Calculated properties

Formula  Symmetry  System  Theory  Remark  Surface energy γ [J m-2]
CrZr2VN4 (10-15) surface  P63/mmc  -  DFT-r2SCAN  -  1.53
Sn7Nb4O24 (001) surface  P2/m  -  DFT-r2SCAN  -  1.35
LiAlMo2N4 (010) surface  Pnnm  -  DFT-r2SCAN  -  2.44
RbSn (112) surface  I41/acd  -  DFT-r2SCAN  may be polar  0.26
Ta3Re2 (105) surface  I4/mmm  -  DFT-PBEsol  -  3.26
TaSbO5  P2/c  (210) surface  DFT-r2SCAN  -  1.20
TaNiPt2  I4/mmm  (111) surface, no spin  DFT-r2SCAN  -  2.57
Al3SbP2 (010) surface  Cmc21  -  r2SCAN+rVV10  -  0.88